crystal & space group & system & functional & remark & result \\
\hline
V(001)/P4mm-PbZr0.5Ti0.5O3(001)/V(001) junction in short circuit & - & 16 cation planes thick, ending in (Zr,Ti)O2 below and PbO above, ordered alloy, bcc V strained to fit the film, single domain, polarized away from the top interface, planes counted from the interface that the polarization points away from & r²SCAN+rVV10 & not checked against measurements; the electrode is strained by up to 5.3%; an interface reacted & local density of states at the Fermi energy in cation plane 1 0.42 per eV per cation; local density of states at the Fermi energy in cation plane 2 0.029 per eV per cation; local density of states at the Fermi energy in cation plane 3 0.0067 per eV per cation; local density of states at the Fermi energy in cation plane 4 0.0019 per eV per cation; local density of states at the Fermi energy in cation plane 5 0.00016 per eV per cation; local density of states at the Fermi energy in cation plane 6 5.3e-05 per eV per cation \\
In3AlAs4 & P-43m & Pt on Al's site, an ordered alloy, in the growth that favours it most, with chemical potentials relative to the elements of -1.24 eV for Pt and -0.94 eV for Al & r²SCAN+rVV10 with HSE06 band edges & not checked against measurements & formation energy (charge +2, Fermi level at VBM) 2.26 eV; formation energy (charge -1, Fermi level at VBM) 3.69 eV; formation energy (charge -2, Fermi level at VBM) 4.83 eV; formation energy (charge -3, Fermi level at VBM) 6.42 eV \\
hafnium zirconate & Pc, monoclinic & tantalum on the hafnium site paired with a hydrogen interstitial, polar orthorhombic phase, Hf and Zr in alternate (001) planes, charge 0, atom: Ta with 1 H at 1.78 Å and 7 O at 1.99 to 2.23 Å, part of the defect & HSE06 ΔSCF on r²SCAN geometries & such values missed their lab check, which had only other elements; the frozen core may make Ta's shifts 10 to 20% too large & Ta 4f core-level binding energy shift relative to substitutional Ta on the Hf site in charge state +1 -0.87 eV \\
amorphous oxide of In and Ga in the atomic ratio 1:2 & - & O atom (bonded to 1 In and 3 Ga; to 3 Ga without the defect; 2.42 Å from the defect) at an O vacancy holding one H (charge +1; as H on metal; the missing O was bonded to 1 In and 2 Ga; nearest metals Ga at 1.8 Å, Ga at 1.9 Å, In at 2.1 Å, Ga at 3.0 Å and Ga at 3.3 Å) & DFT-r2SCAN & not checked against measurements; a learned potential made the glass; without the cell's charged background, about 0.2 eV higher per unit of positive charge; with the core hole its sign may differ & initial-state O 1s core-level shift (CLS) from the mean O binding energy in the defect-free film 1.56 eV; initial-state O 1s core-level shift (CLS) from the same atom's binding energy in the pristine structure 0.81 eV \\
amorphous In-Ga-Zn oxide (In:Ga:Zn = 2:1:3) & - & Zn atom (bonded to 4 O; 3.86 Å from the defect) at an O vacancy (charge 0; the missing O was bonded to 2 In, 1 Ga and 1 Zn; nearest metals In at 2.3 Å, In at 2.4 Å, Zn at 2.5 Å, Ga at 3.0 Å and Zn at 3.2 Å) & DFT-r2SCAN & such values missed their lab check; a learned potential made the glass & ⁶⁷Zn quadrupole coupling C_Q (eQV_zz/h) -24.7 MHz; electric field gradient asymmetry parameter 0.78 \\
2H-MoSe2:Tc (P63/mmc, [Tc] = 6.7×10²⁰ cm⁻³, 4.17% of Mo sites) & - & bulk layered crystal, periodic neutral dopants, undoped r2SCAN+rVV10 lattice, site symmetry mm2, no SOC & TASK on r²SCAN+rVV10 geometries & not checked against measurements; another form is close in energy, and other methods may prefer it; one dopant per cell can't show mixed charge states & number of free carriers each dopant contributes to the host bands 0.00 \\
zircon-type hafnium orthosilicate & - & phosphorus on the silicon site paired with yttrium on the hafnium site, ground-state structure at each charge state q & DFT-HSE06 & the supercell may bias an open shell's anisotropy; not checked against measurements & ε(+1/0) − E_VBM at ΔV/V = -1.5% (hydrostatic) 0.020 eV; ε(+1/0) − E_VBM at ΔV/V = +1.5% (hydrostatic) 0.055 eV; ε(+1/0) − E_VBM at +2% biaxial (001) strain 0.103 eV; (+1/0) charge transition level above the VBM at -1% strain under uniaxial stress along [100], most favorable defect orientation 0.029 eV; (+1/0) charge transition level above the VBM at +1% strain under uniaxial stress along [100], most favorable defect orientation 0.069 eV \\
aqueous-phase oxidation of the Si-Si bond of SiH3-SiH3 (Si cluster model) by Br2 & - & 3 additional explicit water molecules, 1 M etchant, single-step oxidation & B3LYP-D4/C-PCM & this method missed its lab check & rise in G at 25 °C evaluated between the same two points as the ωB97M-V barrier 70.5 kJ/mol \\
β-Si3N4(10-10) with surface densities of 4.5 nm⁻² for NH2 and 4.5 nm⁻² for NH & - & band of the bend of NH bonded to two Si (one mode per cell) at the reacting site after the step N-H* + SiMe3(NMe2) → N-SiMe3* + HNMe2, lateral cell size 1.3 nm² & r²SCAN+rVV10 & not checked against measurements; the product may have lower forms & surface-normal component of the infrared intensity per cell 60 km/mol \\
Al3N4Y & Cm, monoclinic & cerium on the aluminum site, ordered-alloy cell, site 2a, N coordination number 4, mean interatomic distance to these N atoms 1.96 Å & DD-RSH-CAM & less sure for a partly filled d or f shell; not checked against measurements & (+1/0) CTL above the VBM 2.09 eV; (+1/0) CTL below the CBM 2.17 eV \\
amorphous phase of WO3 & - & reaction W-O + NH3 → W-NH2 + H-O of one molecule with one W-O bond, attack on W bonded to 6 O, cleaving one 1.83 Å bond to O that bridges 2 W at 112°, site chosen for low product energy & transition-state theory on r²SCAN+rVV10 & not checked against measurements; a learned potential made the glass; other bonds change too; its cells are open ones, with large voids; may be several orders of magnitude too high; the search is unsure in glasses with a metal; the attacked bond doesn't fully break; no tunnelling or back reaction & log10 of the first-order rate constant in s⁻¹ at 25 °C for a molecule adjacent to the bond -9.4; lg r at 25 °C (reaction frequency r per bond in s⁻¹, gas uptake equilibrated at 1 bar) -9.4 \\
moly disilicide & I4/mmm, tetragonal & freestanding 1.19 nm (101) film, 12-atomic-layer slab, both surfaces Si-terminated, unrelaxed spacing of 0.99 Å to the subsurface Mo layer, ordered N adlayer (7.4 atoms/nm²) on the top surface, T = 300 K, transport along [010] & RPBE on rescaled r²SCAN geometries & not checked against measurements; partly reconstructed from the ideal cut & width-normalised ballistic conductance for a chemical potential shift of -0.2 eV 8.15 G₀/nm; width-normalised ballistic conductance for a chemical potential shift of -0.1 eV 6.39 G₀/nm; width-normalised ballistic conductance for a chemical potential shift of +0.1 eV 5.09 G₀/nm; width-normalised ballistic conductance for a chemical potential shift of +0.2 eV 4.12 G₀/nm \\
nickel monoaluminide & Pm-3m, cubic & helium interstitial, alternative low-energy configuration, He coordinated to 2 Ni and 4 Al, 1.43 Å from the closest Ni site of the defect-free lattice & DFT-r2SCAN & - & shortest helium-nickel distance 1.77 Å; shortest helium-aluminum distance 2.18 Å \\
clean hexagonal La2O3(0001) & - & Cl atom (bonded to 2 La of the surface) of reacted SiH2Cl2 (split into ClH2Si (on La and O) and Cl (on La)), surface concentration Γ = 0.83 nm⁻² & HSE06 ΔSCF on r²SCAN+rVV10 geometries & not checked against measurements; other products may be lower; a little less sure, as it converged slowly & Cl 2p3/2 core-electron binding energy shift (ΔCEBE) relative to Cl bound to Si in an isolated SiH2Cl2 molecule -4.00 eV \\
a-HfO2 on a-Al2O3 & - & O atom (bonded to 2 Al at 1.85 to 2.04 Å and 1 Hf at 2.19 Å; 2.3 Å from the defect's centre; 1.2 Å into the amorphous Al2O3 from the interface) at an O vacancy (charge +2; 0.5 Å into the amorphous Al2O3 from the interface) in a stack & PBEsol ΔSCF on HSE06 geometries & atoms' shifts narrowly missed their lab check; one small model of the interface; includes a wider rearrangement of the stack & O 1s chemical shift from the average binding energy in the bulk-like region of the amorphous Al2O3 in the absence of the defect 0.90 eV; initial-state term of the O 1s XPS chemical shift, measured from the mean peak position within the amorphous Al2O3 layer of the model without the defect 1.54 eV; final-state contribution to the O 1s core-level shift relative to the mean line inside defect-free amorphous Al2O3 -0.64 eV \\
H at an interstitial site in amorphous In-Ga-Zn oxide (In:Ga:Zn = 5:1:6 at. ratio) & - & realization no. 3 of the 162-atom cell & DD-PBE0 + transition-state theory with r²SCAN prefactors & a learned potential made the glass; the activation energy is too high, to judge by measurements & log10(D [cm²/s]) (q = +1, T = 100 °C) -17.8 \\
Ga2O3 (amorphous) & - & Ga atom (with a share of the trapped electrons; neighbours O at 1.88 and 1.99 Å; H at 1.58 Å; nearest metal Ga at 2.40 Å; 1.0 Å from the defect) at an O vacancy with one H 2.3 Å away (charge -1; as H on metal; the missing O was bonded to 3 Ga; the metals nearest to the vacant site are Ga at 1.0 Å, Ga at 1.7 Å, Ga at 3.0 Å, Ga at 3.5 Å and Ga at 3.6 Å) & DFT-r2SCAN & a learned potential made the glass; metals trap two of the electrons; includes a lasting rearrangement of the glass & sphere-projected s population difference for the same atom (defective minus defect-free) 0.17 \\
Zr(NMe2)4 adsorbed on bare MgO(100) & - & associative (non-dissociative) adsorption at 0.71 nm⁻² & r²SCAN+rVV10 & - & slab deformation energy 0.69 eV; E_def(adsorbate) 1.22 eV; adsorbate-slab interaction energy, excluding deformation energies -3.83 eV; nonlocal vdW term of the adsorption energy -0.89 eV \\
amorphous In-Ga-Zn oxide (In:Ga:Zn = 3:2:1) & - & O atom (bonded to 3 Ga; 2.68 Å from the defect) at interstitial H (charge -1; as H on metal; nearest metals In at 1.8 Å, Ga at 1.9 Å, Ga at 2.3 Å, In at 2.6 Å and Ga at 3.7 Å) & DFT-r2SCAN & not checked against measurements; a learned potential made the glass; usually not the lowest form at this charge; includes a lasting rearrangement of the glass; without the cell's charged background, about 0.2 eV higher per unit of positive charge; with the core hole its sign may differ & initial-state O 1s core-level shift (CLS) from the mean O binding energy in the defect-free film 0.30 eV; initial-state O 1s core-level shift (CLS) from the same atom's binding energy in the pristine structure -0.12 eV \\
S at the Mo(110)/TaN(0001) coincidence interface with N-terminated WC-type TaN & - & one impurity atom per 1.05 nm², near-coincidence match of 15:14 surface cells, in-plane rotation 0.4°, misfit accommodated by straining TaN 1.4% and -0.7% & DFT-r2SCAN & this method missed its lab check; an idealized interface, with no sites tried inside the TaN; the fracture surfaces are metastable; the host has moments that may be an artifact & Δ(2γ_int) per solute atom in the Rice-Wang model, solute on the Mo fracture surface (negative = embrittling) -4.25 eV; areal change in interface separation energy caused by the solute, solute left on the Mo surface -0.65 J/m^2 \\
the aqueous cleavage of the Si-Ge bond of Si(GeH3)(OH)2-GeH3 (a cluster model of SiGe) by OH⁻ & - & 4 further explicit waters, etchant at 1 mol/L, associative path & r²SCAN-D4/SMD//B3LYP-D4 & this method missed its lab check; the change with temperature is unreliable; ωB97M-V's barriers for Ge and SiGe are far above those from measured etch rates & log10 of the Eyring rate constant per bond (s⁻¹) at 80 °C and 1 M etchant 4.2 \\
wurtzite gallium(III) nitride & P63mc, hexagonal & fluorine on the nitrogen site paired with indium on the gallium site, charge +1, spin 1/2, about Cs symmetry, nucleus: F with 3 Ga at 2.06 to 2.10 Å, part of the defect, 2.56 Å from the atom with the most spin & DFT-HSE06 & this charge is never the stable one & net spin within the atom's Voronoi cell 0.141 electrons; integrated s spin density inside the atomic PAW sphere 0.016 electrons; integrated p spin density inside the atomic PAW sphere 0.040 electrons \\
ZnEt2 adsorbed on bare tetragonal W2N(001), of the β-Mo2N type & - & coverage 0.68 per nm², reacted: split into Zn (on W) and 2 × C2H5 (on W), 2 Zn-C bonds opened & rev-vdW-DF2 & the same calculation in r2SCAN+rVV10 missed its lab check; the surface is metastable, as it has a lower form; other products may be lower & energy change on reactive adsorption of the gas-phase molecule (negative if exothermic) -3.15 eV \\
an extra Nb atom in hydrogenated amorphous silicon nitride (SiN:H) with 20% H & - & Fermi level at mid-gap & PBEsol on r²SCAN geometries & not checked against measurements; the glass is a bond-switching model; no lower charge was tried & energetically favored charge state 0.00 e \\
amorphous InGaZnO_x (In/Ga/Zn molar ratio 4/1/1) & - & O atom (bonded to 1 In, 1 Ga and 1 Zn; to 1 In, 1 Ga and 2 Zn without the defect; 3.19 Å from the defect) at an O vacancy (charge +2; the missing O was bonded to 2 In and 1 Ga; nearest metals Ga at 2.2 Å, In at 2.3 Å, In at 2.4 Å, Zn at 3.0 Å and In at 3.0 Å) & LAK on r²SCAN geometries & such values missed their lab check; a learned potential made the glass; includes a lasting rearrangement of the glass & ¹⁷O C_Q 4.25 MHz \\
amorphous Ga-Zn oxide (Ga:Zn = 5:1) & - & O atom (bonded to 2 Ga and 1 Zn; 3.73 Å from the defect) at interstitial H (charge +1; as a hydroxyl; nearest metals Ga at 2.4 Å, Zn at 2.6 Å, Ga at 2.6 Å, Zn at 3.1 Å and Ga at 3.1 Å) & HSE06 on r²SCAN geometries & such values missed their lab check; a learned potential made the glass; includes a lasting rearrangement of the glass & ¹⁷O C_Q 6.18 MHz \\
4H-carborundum & - & titanium on the silicon site paired with a fluorine interstitial, 4H polytype, charge -1, on the Si site with 4 C at 1.89 to 1.90 Å, atom: F with 2 Si at 1.88 Å, 1 Ti at 1.92 Å and 6 C at 2.26 to 2.34 Å, part of the defect & HSE06 ΔSCF on r²SCAN geometries & such values missed their lab check, which had only other elements & F 1s core-level binding energy shift relative to substitutional F on the C site in charge state +1 -2.75 eV \\
amorphous InGaZnO_x (In/Ga/Zn molar ratio 1/4/1) & - & Zn atom (bonded to 4 O; 4.00 Å from the defect) at interstitial H (charge -1; as H on metal; nearest metals Ga at 1.6 Å, Ga at 2.1 Å, In at 3.1 Å, Ga at 3.3 Å and Ga at 3.4 Å) & HSE06 on r²SCAN geometries & such values missed their lab check; a learned potential made the glass; usually not the lowest form at this charge; includes a lasting rearrangement of the glass & ⁶⁷Zn quadrupole coupling C_Q (eQV_zz/h) 29.3 MHz \\
amorphous SiO2 with 4.1 OH per nm² & - & reaction O-H* + O-Ta(NMe2)4* → (O)2Ta(NMe2)3* + HNMe2 (later ligand exchange; following O-H* + Ta(NMe2)5 → O-Ta(NMe2)4* + HNMe2; the grafted Ta is bonded to one O of the surface), 1.45 nm² cell & r²SCAN+rVV10 & one patch of a glass that a learned potential made; the saddle may be that of another motion & zero-point correction to the activation barrier 0.04 eV \\
reaction Mo((CH3)3CN)2(N(CH3)2)2* → Mo((CH3)3CN)2(N(CH3)2)* + N(CH3)2* on Mo(321) precovered with 3.0 N(CH3)2 per nm² & - & simulation cell of 1.67 nm² in the surface plane & r²SCAN+rVV10//rev-vdW-DF2 & the same calculation in rev-vdW-DF2 missed its lab check on clean surfaces' barriers; it binds differently on the clean surface & ΔETS relative to the clean surface (gas-phase reference for both) 5.06 eV \\
amorphous InGaZnO_x (In/Ga/Zn molar ratio 5/1/3) & - & O atom (bonded to 1 Ga and 3 Zn; 3.64 Å from the defect) at interstitial H (charge -1; as a hydroxyl; nearest metals Zn at 2.3 Å, In at 2.6 Å, Ga at 2.8 Å, In at 2.9 Å and Zn at 3.0 Å) & DFT-r2SCAN & not checked against measurements; a learned potential made the glass; it may ionize in a larger cell; metals trap two of the electrons, and in HSE06 such forms are almost never as stable as charge +1; without the cell's charged background, about 0.2 eV higher per unit of positive charge; with the core hole its sign may differ & initial-state O 1s core-level shift (CLS) from the mean O binding energy in the defect-free film 0.07 eV; initial-state O 1s core-level shift (CLS) from the same atom's binding energy in the pristine structure 0.06 eV \\
Be/Hf co-doped rocksalt GaN with 25% Be and 25% Hf on the cation sites & - & zero pressure, one Ga24Be12Hf12N48 SQS & HSE06 on r²SCAN+rVV10 geometries & the same calculation in r2SCAN+rVV10 missed its lab check & ΔE relative to wurtzite 426.4 meV per formula unit \\